Computed values

Q: What does optB88-vdW give for Ti4S7Te (space group R3m) (remark: doubtful: it includes the strain energy of another functional's geometry)?
A: The formation energy is -1.4 eV atom⁻¹.

Q: What does PET-OMAD-S+D3(BJ) (machine-learned potential) give for monoclinic S3SeTe4W4 (space group Cm, No. 8)?
A: The formation energy is -0.5 eV atom⁻¹.